Computed values

At the r2SCAN+rVV10 level, K3Ba2NpSe6 [C2/m] shows a band centre from the valence band top (filled shells, Np 5f) of -0.93 eV, an electrons per atom (filled shells, Se 4p) of 5.0 and a band centre from the valence band top (filled shells, Se 4p) of -1.28 eV.
According to r2SCAN+rVV10, NpBr2Cl3 [#44] has a band centre from the valence band top (filled shells, Cl 3p) of -2.11 eV.
According to r2SCAN+rVV10, HgBe2In2Cl6 [P-1] has a band centre from the valence band top (filled shells, Cl 3p) of -3.57 eV.
According to DFT-r2SCAN, Ag2CuTaS4 [Pmn21] has a band centre from the valence band top (filled shells, S 3p) of -3.51 eV.